| crystal | symmetry | case | theory | remark | result |
|---|---|---|---|---|---|
| C15 ZrMo2 | Fd-3m | - | vdW-DF-cx | - | density of electronic states g(E) within roughly 0.2 eV on either side of the Fermi level 0.567 states/eV per atom |
| Co6VGe | P4/mmm | under biaxial strain of -1.5% in the (001) plane, other dimensions fixed | DFT (PBEsol) | - | computed E_gap 0.00 eV |
| ZrSnPtS6 | P3m1 | - | PET-MAD-S 1.6+D3(BJ) (machine-learned potential) | without LO-TO splitting | ω_max(Γ) 370 cm^-1 |
| Mo2W5Nb | P4/mmm | - | hybrid DFT (HSE06) | doubtful: it includes the strain energy of another functional's geometry | E_f -0.04 eV/atom |
| PbSi6C3Ge4 | Cm | - | SevenNet-0 (machine-learned potential) | - | lowest ω_opt(Γ) (< 0 if imaginary) 22.58 cm^-1 |
| Nb3WPt8 | Immm | - | hybrid DFT (HSE06) | - | volume 15.9 Å³/atom |
| USSe | Pnma | +1.5% uniaxial strain along [100] | PBEsol+SOC | - | density of electronic states g(E) within roughly 0.4 eV on either side of the Fermi level 1.675 states/eV per atom; maximum local spin moment 1.567 μ_B; largest absolute orbital contribution to an atom's magnetic moment 2.375 μ_B |
| Fe4C2AsSe | P-6m2 | - | GAM | doubtful: it relaxed to a cell whose proportions differ from the given one's by over 8% | volume 11.5 Å³/atom |